Within HSE06+D3, C2H9N4O4Sb (No. 9) is found to have an average Sb-site bond length (4 nearest neighbors) of 2.109 Å.